InGaZnO4 (R3m) with Zr on 11.1% of the In sites (1.4×10²¹ cm⁻³), crystal with Ga and Zn in separate layers, periodic array of neutral dopants, at the undoped r2SCAN lattice, no spin-orbit coupling by r²SCAN (remark: the same calculation in HSE06 missed its lab check) => ΔEBM (pristine host, rigid-band model, equal electron density) 1.350 eV, optical effective mass m*_opt from rigidly filling the undoped host's conduction band with as many electrons 0.467 m0, bare plasma frequency ωp of the pristine host under rigid-band n-type doping to the same carrier density 2.01 eV
N vacancy near the pseudomorphic Al0.25Ga0.75N/GaN(0001) interface, depth 1.6 Å in the GaN, Ga-polar (0001) face against Al0.25Ga0.75N, interface 1 by TASK (remark: one site in one model; a metastable level in HSE06; the same calculation in HSE06 missed its lab check) => ε(+3/+2) − E_VBM, GaN 0.04 eV
N atom adsorbed on a clean rutile TiO2(110) slab, θ = 0.87 nm⁻² by RPBE-D3//r2SCAN+rVV10 (remark: not checked against measurements; depends on the slab's thickness; at best metastable, as a reacted form is lower in r2SCAN+rVV10) => ΔE_ads (negative means binding) -1.17 eV, E_ads (vs. ½ N2) 3.89 eV
orthorhombic (Pca2_1) Hf0.5Zr0.5O2(001) ferroelectric capacitor with Mo(110) electrodes at zero bias, ordered-alloy slab of 8 cation planes, bcc Mo strained to fit the slab, abrupt single-domain approximation, polarization with respect to cubic fluorite, 1/2 O introduced per terminating cation at the upper interface by TASK on r2SCAN+rVV10 geometries (remark: not checked against measurements; such voltages were far off in lab checks, mostly with the wrong sign) => built-in potential at zero displacement field (top minus bottom electron barrier) -0.03 V
diamond cubic Si (Fd-3m), interstitial C next to interstitial F, charge -1, Cs symmetry, local vibrational mode: the highest of 3 found about its light atoms by RPBE at r2SCAN's lattice (remark: further local modes may be missing) => ω_harm (64-site cell, 1 k-point) 955 cm^-1
ZrSi2 (Cmcm, orthorhombic), randomly distributed substitutional Zr on Si sites, 9% of Si sites, equivalent to 5.9 per 100 total lattice sites by r2SCAN on PBEsol geometries (remark: the lattice partly rebuilt itself on relaxing) => density of states at the Fermi level 0.30 states/(eV atom)
breakdown of MoO(CH3)Cl already adsorbed on molybdenum (110) into MoOCl* and CH3* by rev-vdW-DF2 (remark: an earlier saddle may be higher) => TS Mo···C distance (bond cleavage) 3.00 Å, abs(ν_imag) at the TS, rigid slab 126 cm^-1, net Bader charge of the adsorbate at the transition state -1.62 e, ΔE_ZPE‡ for the forward reaction -0.01 eV
calcium and silicon co-doped zinc blende GaN, 25 at.% Ca and 25 at.% Si on the cation sublattice, 0 GPa, Ga24Ca12Si12N48 quasirandom supercell, single configuration by r2SCAN+rVV10 (remark: not checked against measurements) => unit-cell parameter a 4.585 Å
otherwise H-covered Si(001)-2×1, with its top three layers of Ge, reaction Cl* + H* → HCl(g) (recombinative desorption; both atoms leave one Ge atom) with both atoms from the first of two neighbouring top atoms that aren't dimerised (GeH-Cl and GeH-H), cell cross-section 2.36 nm² parallel to the surface by rev-vdW-DF2//r2SCAN+rVV10 (remark: r2SCAN+rVV10 missed its lab check on barriers) => forward activation energy 1.57 eV, barrier for the back reaction of the adsorbed products 0.66 eV
dissociative ionization of gaseous CrO2Cl(NH2) into CrO2(NH2) + Cl⁺ + 2 e⁻ by electron impact by ωB97M-V//ωB97X-D3(BJ) (remark: not checked against measurements; unsure, as CCSD(T) disagrees; the double hybrid and the other functionals disagree) => thermodynamic threshold (T = 0 K) 15.86 eV
α-Al2O3, point defect C_O, charge state +4, off-site C (interstitial–vacancy-like), free-carrier scattering neglected, directionally averaged by PBEsol (partly with r2SCAN force constants) + T-matrix and Boltzmann transport (remark: the same calculation in r2SCAN missed its lab check on dopants that give free carriers; the defect's scattering is probably a little low) => lattice thermal conductivity at 300 K for a defect concentration of 1 × 10¹⁷ cm⁻³ 36.4 W/(m K), kL (300 K, defect conc. 1e18 cm⁻³) 36.2 W/(m K), κph (T = 300 K, n_def = 1 × 10¹⁹ cm⁻³) 34.0 W/(m K), κ_latt(300 K) at a defect concentration of 1×10²⁰ cm⁻³ 23.7 W/(m K), κph (T = 300 K, n_def = 1 × 10²¹ cm⁻³) 11.1 W/(m K)
gas-phase reaction Fe(C6H6)(C4H6) → Fe(C4H6) + C6H6, C4H6: butadiene by CCSD(T)//PBE0-D3(BJ) (remark: not checked against measurements; a large T1 diagnostic; the program warned about an electronic state) => BDE_298 281.3 kJ/mol